Within r²SCAN+rVV10, α-Mg3Bi2 [P-3m1] is found to have a volumetric mass density of 5.91 g/cm3, an energy relative to competing phases of -75 meV/atom and a cohesive energy of 2.42 eV atom⁻¹. In experiments on it, the density is 5.945 g/cm³ (298 K).

LiTiHF6 [P1] was studied in r2SCAN, where its volumetric mass density equals 2.71 g/cm3 and its cohesive energy equals 4.64 eV atom⁻¹.

Within r2SCAN, iron palladium [I41/amd] is found to have a volumetric mass density of 9.79 g/cm3, an energy relative to competing phases of 57 meV/atom, a cohesive energy of 4.45 eV atom⁻¹ and a DOS at the Fermi level of 0.99 per eV per atom.

Within r²SCAN+rVV10, Ca2SnI3 [P3m1] is found to have a volumetric mass density of 4.25 g/cm3, an energy relative to competing phases of 13 meV/atom and a cohesive energy of 3.56 eV atom⁻¹.

TcCo2Zn [I4/mmm] was studied in PBEsol, where its volumetric mass density equals 10.05 g/cm3, its energy relative to competing phases equals 165 meV/atom and its DOS at the Fermi level equals 1.33 per eV per atom.

Within r2SCAN, Sc2Ni [I4/mmm] is found to have a volumetric mass density of 4.31 g/cm3, a cohesive energy of 4.52 eV atom⁻¹ and a DOS at the Fermi level of 0.834 per eV per atom.

Within r²SCAN+rVV10, InBi2 [C2/m] is found to have a volumetric mass density of 9.36 g/cm3, an energy relative to competing phases of 71 meV/atom, a cohesive energy of 2.54 eV atom⁻¹ and a DOS at the Fermi level of 0.47 per eV per atom.

Within r2SCAN, W3Pb [P4/mmm] is found to have a volumetric mass density of 16.06 g/cm3, an energy relative to competing phases of 199 meV/atom, a cohesive energy of 6.48 eV atom⁻¹ and a DOS at the Fermi level of 0.45 per eV per atom.

zinc thioaluminate [I-4] was studied in r2SCAN, where its volumetric mass density equals 2.81 g/cm3, its energy relative to competing phases equals -23 meV/atom and its cohesive energy equals 4.12 eV atom⁻¹. Experiment gives ZnAl2S4 (P63mc) a density of 2.6 g/cm³.

Within r2SCAN, Ag2HfTiO5 [Cmm2] is found to have a volumetric mass density of 6.99 g/cm3, an energy relative to competing phases of 62 meV/atom and a cohesive energy of 5.81 eV atom⁻¹.

Within r²SCAN+rVV10, TcClF3 [P-421m] is found to have a volumetric mass density of 4.07 g/cm3, an energy relative to competing phases of 20 meV/atom and a cohesive energy of 4.16 eV atom⁻¹.

Mg5I2O12 [R-3] was studied in r2SCAN, where its volumetric mass density equals 4.68 g/cm3, its energy relative to competing phases equals -46 meV/atom and its cohesive energy equals 4.14 eV atom⁻¹.

MnFe4B2P [I4/mcm] was studied in r2SCAN, where its volumetric mass density equals 7.05 g/cm3, its energy relative to competing phases equals 38 meV/atom, its cohesive energy equals 5.03 eV atom⁻¹ and its DOS at the Fermi level equals 0.58 per eV per atom.

Pd3InSi4 [Imm2] was studied in r2SCAN, where its volumetric mass density equals 6.18 g/cm3, its energy relative to competing phases equals 94 meV/atom, its cohesive energy equals 4.50 eV atom⁻¹ and its DOS at the Fermi level equals 0.24 per eV per atom.

Within r²SCAN+rVV10, Au2VSb [C2/m] is found to have a volumetric mass density of 12.27 g/cm3, an energy relative to competing phases of 85 meV/atom, a cohesive energy of 3.90 eV atom⁻¹ and a DOS at the Fermi level of 0.27 per eV per atom.

SnMoSe5 [C2] was studied in r²SCAN+rVV10, where its volumetric mass density equals 5.62 g/cm3, its energy relative to competing phases equals 101 meV/atom and its cohesive energy equals 3.69 eV atom⁻¹.

Pd4Ru5O12 [P2/m] was studied in r2SCAN, where its volumetric mass density equals 7.87 g/cm3, its cohesive energy equals 4.76 eV atom⁻¹ and its DOS at the Fermi level equals 0.406 per eV per atom.

Ta2WSi [P42/nbc] was studied in r2SCAN, where its volumetric mass density equals 14.79 g/cm3, its energy relative to competing phases equals 96 meV/atom, its cohesive energy equals 7.52 eV atom⁻¹ and its DOS at the Fermi level equals 0.32 per eV per atom.

LaAgRuO4 [Pmc21] was studied in r2SCAN, where its volumetric mass density equals 6.69 g/cm3, its energy relative to competing phases equals 96 meV/atom and its cohesive energy equals 5.35 eV atom⁻¹.

Within r²SCAN+rVV10, PdOsS3 [Pna21] is found to have a volumetric mass density of 8.10 g/cm3, an energy relative to competing phases of 220 meV/atom, a cohesive energy of 4.74 eV atom⁻¹ and a DOS at the Fermi level of 0.27 per eV per atom.

Li3NbO4 [P4122] was studied in r2SCAN, where its volumetric mass density equals 3.98 g/cm3, its energy relative to competing phases equals -30 meV/atom and its cohesive energy equals 5.44 eV atom⁻¹.

Within r²SCAN+rVV10, NbNi2As3 [P-3m1] is found to have a volumetric mass density of 7.98 g/cm3, an energy relative to competing phases of -3 meV/atom, a cohesive energy of 4.79 eV atom⁻¹ and a DOS at the Fermi level of 0.37 per eV per atom.

SiTeSe [P21/c] was studied in r²SCAN+rVV10, where its volumetric mass density equals 4.17 g/cm3, its energy relative to competing phases equals 15 meV/atom and its cohesive energy equals 3.62 eV atom⁻¹.

RbTiCdAs2 [Cmmm] was studied in r2SCAN, where its volumetric mass density equals 4.67 g/cm3, its energy relative to competing phases equals 86 meV/atom and its cohesive energy equals 3.11 eV atom⁻¹.